Calculated properties

NbAlO4 (P2/c) by PBEsol (remark: doubtful) → reciprocal of the direction-averaged inverse hole effective mass 2.076 m₀
ZrSrSO6 (P312), sheared by +2.4% between the [11-20] and [0001] axes by DD-r2SCANH → calculated band gap 5.41 eV
ordered ZnS0.2Se0.6Te0.2 (R3m) by PBEsol → reciprocal of the direction-averaged inverse hole effective mass 0.246 m₀
Ti3GeO8 (C222) by PBEsol → Voigt–Reuss–Hill shear modulus 63.14 GPa, Young's modulus (Voigt–Reuss–Hill average) 170.6 GPa, frequency of the highest optical mode at Γ in the computed cell 806.5 cm-1, ΔH_mix relative to TiO2 (I41/amd) and GeO2 (I41/amd) 7.235 meV/atom, Voigt-Reuss-Hill Poisson ratio ν_VRH 0.351, polycrystalline P-wave velocity 8.040 km/s
MoNbGe2 (P3m1) by PBEsol → electrical resistivity at 300 K 41.1 uOhm cm
ordered Cd0.4Mg0.6S0.6Se0.4 (R3m) by MS0 → cell volume per atom 25.1 Å³ per atom
Al5TaTi2 (Pmmm) by LDA → cell volume per atom 15.3 Å³ per atom
AlB2N3 (P3m1) by PBEsol (remark: doubtful: two programs disagree under PBEsol) → κ_ph ∥ c at 300 K 92.05 W/(m K)
Al3NiRu2 (P-3m1), at p = 5 GPa by PET-OMat-S (machine-learned potential) → cell volume per atom 12.7 Å³ per atom
SnZn3SeTe3 (P4/mmm) by PBEsol → B_0 57 GPa
HgRb2Se (Fm-3m) by vdW-DF2 (remark: doubtful) → reciprocal of the direction-averaged inverse hole effective mass 0.937 m₀
Cs2SnH6 (Fm-3m) by PET-OMat-S (machine-learned potential) → polycrystalline P-wave velocity 2.275 km/s, S-wave velocity of the polycrystalline material 1.266 km/s, Debye temperature from elastic constants 152.8 K
LaKO2 (P63/mmc) by HSE06 → calculated band gap 5.27 eV
Zn6CoSr (P4/mmm) by r2SCAN+rVV10 → cell volume per atom 17.8 Å³ per atom
Ni3CoLa4Ca2 (Cm) by r2SCAN → average nearest-neighbor distance around Ni (CN = 9) 2.919 Å, average nearest-neighbor distance around Co (CN = 9) 2.905 Å
OsFrF6 (R-3m), under biaxial strain of -2% in the (10-10) plane by r2SCANh → cell volume per atom 19.1 Å³ per atom
Al9NbTi2 (Fmmm) by HSE06 → B_0 122 GPa
WTi (Imma) by r2SCAN → electrical resistivity at 300 K 23.7 uOhm cm
L21 InPd2Mn, under biaxial strain of -1.5% in the (001) plane by r2SCAN (remark: without LO-TO splitting) → highest Γ-point phonon frequency 186 cm-1
WF3 (C2/m), under biaxial strain of +2.4% in the (001) plane by HISS → calculated band gap 1.32 eV
KCuC2 (P4/mmm) by r2SCAN → conduction-band effective mass 0.52 m₀
InVF3 (Pm-3m) by HSE06 → cell volume per atom 14.9 Å³ per atom
MoZr3C2N2 (P-6m2) by r2SCAN+D3(BJ)-ATM → cell volume per atom 11.7 Å³ per atom
HgInAlTe4 (I-4) by optB88-vdW → enthalpy of formation -0.40 eV/atom